Calculated properties

Formula, Space group, Case, Theory, Remark, Result
NiPtCoFe, No. 10, -, DFT (PBEsol), -, "lattice parameter a 4.349 Å; lattice constant b 2.627 Å; cell length c 4.406 Å; ∠(a, c) of the conventional cell 107.9 degrees"
rock-salt InN, Fm-3m, "(001) surface, 7.0 Å film", DFT (PBE), doubtful: it includes the strain energy of another functional's geometry, E_surf 0.77 J m-2
ordered Ga0.5Al0.5N, No. 156, -, DFT (PBEsol), -, calculated energy band gap 2.81 eV
trigonal BaSi2, -, "(11-20)-oriented surface, 8.2 Å thick layer", RPBE, doubtful: it includes the strain energy of another functional's geometry, E_surf 0.32 J m-2
Pt5PdGe3, No. 38, -, DFT (PBEsol), -, lattice parameter a 3.448 Å; lattice constant b 11.75 Å; cell length c 6.711 Å; D_calc 15.88 g/cc; average nearest-neighbor distance 2.498 Å; minimum atomic pair distance r_min 2.443 Å
VTaC2, P4/mmm, "W substituting for V, 12.5% W", DFT (r2SCAN), -, "lattice parameter a 3.079 Å; cell length c 4.345 Å; doped-site bond distance d_avg, averaged over the 6 nearest neighbours 2.195 Å; atomic volume change ΔΩ/Ω0 0.829 %"
Ru2TaTi, No. 123, -, rVV10, -, electronic DOS in a window of about ±0.2 eV centered on the Fermi energy 0.752 states/eV per atom; average vF 3.200 10⁵ m/s
ordered ZnSe0.5S0.5, No. 115, -, Stillinger-Weber (force field), -, maximum zone-centre phonon frequency ω_max of the modelled cell 440.4 cm-1; enthalpy of mixing ΔH_mix from the F-43m end members ZnS and ZnSe 10.14 meV atom⁻¹
Rb2O, No. 166, "(10-11)-oriented surface, 14.6 Å thick layer", DFT (PBEsol), -, ionization energy 1.74 eV
Ga4AlSb5, Imm2, -, DFT (r2SCAN), -, conduction-band effective mass 0.04 mₑ
Al5GaN6, -, "thin (10-10)-oriented layer, ~9 Å thick ({11-20} of the parent hexagonal lattice), outermost Al replaced by In", optB88-vdW, -, ionization energy 5.40 eV
MgCuAl2, -, "(001) film, about 14 Å thick, with Cd for the outermost Al", DFT (r2SCAN), -, work function φ 4.04 eV